Task: estimate the HSE06 hybrid DFT result for the (100) surface of BaRuP (P4/nmm) (4.0 Å film).
Answer: calculated band gap Eg 0.00 eV

Q: What does DFT-LDA give for a (001)-oriented slab of CaSn₂Te₃ (slab thickness ca. 13 Å, Miller indices {110} referred to the underlying cubic lattice)?
A: The calculated band gap Eg is 0.17 eV.

Q: What does DFT (PBEsol) give for AgZn₂BO₄ (I222)?
A: The calculated band gap Eg is 0.38 eV.

Task: estimate the HISS result for a (100)-oriented Co₃Pd surface (I4/mmm) (7.2 Å thin film).
Answer: calculated band gap Eg 0.00 eV